DFT results

diffusion of the pair of substitutional Cl and a vacancy on Si sites along the Σ11 (113)[1-10] symmetric tilt grain boundary in fluorite NiSi2 by RPBE (remark: not checked against measurements) => segregation energy from the same defect in bulk NiSi2 (negative if bound) -1.09 eV